First-principles data

beta-Ga<sub>2</sub>O<sub>3</sub> (space group C2/m), Fe atom occupying a Ga lattice site (Fe<sub>Ga</sub>), charge +1, spin 2, on the Ga site with 6 O at a mean 2.00 Å, about C1 symmetry, nucleus: Ga with 4 O at 1.82 to 1.90 Å, 3.32 Å from the atom with the most spin
functional: DD-PBE0 on HSE06 geometries
remark: the ground state is unsure; the isotropic part lacks core polarization
Fermi contact term for ⁶⁹Ga: 8.59 MHz
⁶⁹Ga anisotropic hyperfine parameter b (A∥ = a + 2b): 0.84 MHz

GaN, Zn atom occupying a Ga lattice site (Zn<sub>Ga</sub>), charge 0, spin 1/2, about Cs symmetry, nucleus: Ga with 4 N at 1.93 to 1.95 Å, 1.95 Å from the atom with the most spin
functional: PBEsol on HSE06 geometries
remark: the isotropic part lacks core polarization
Fermi contact term for ⁶⁹Ga: -37.0 MHz
⁶⁹Ga anisotropic hyperfine parameter b (A∥ = a + 2b): 1.21 MHz

InGaZnO<sub>4</sub> (space group P2/m), Mg–F defect pair (Mg<sub>Zn</sub>–F<sub>i</sub>), Ga and Zn ordered in rows, charge 0, spin 1/2, about C1 symmetry, nucleus: Ga with 4 O at 1.81 to 1.86 Å, 1.81 Å from the atom with the most spin
functional: PBEsol on HSE06 geometries
remark: a lower, rearranged state exists; the isotropic part lacks core polarization
Fermi contact term for ⁶⁹Ga: -63.6 MHz
⁶⁹Ga anisotropic hyperfine parameter b (A∥ = a + 2b): 0.07 MHz